Computed values

When NiCu3 (Cmme) is calculated with vdW-DF, the net magnetic moment μ is 0.09 Bohr magnetons per atom.
When KScZr2O6 (Amm2) is calculated with SevenNet-0 (machine-learned potential), the minimum optical phonon frequency ω_min at the Γ point (imaginary modes negative) is -56.57 cm⁻¹.
When Sr2CaGa3Si3H3 (R3, no. 146) is calculated with PBEsol, the E_form is -0.46 eV/atom.
We ran PBEsol on A-type lutetium oxide (biaxial ε_∥ = +0.75%, (0001) plane) and found that its minimum optical phonon frequency ω_min at the Γ point (imaginary modes negative) is 101.1 cm⁻¹.